Computed values

According to r2SCAN, La on Hf's site next to interstitial Cu in monoclinic HfO2 (P21/c) (net spin 0 μB at charge +2 and 1 μB at charge +1, in a metastable form at charge +1) (remark: this method missed its lab check) has a transition level above valence band (+2/+1) of 0.63 eV and a transition level below conduction band (+2/+1) of 3.95 eV.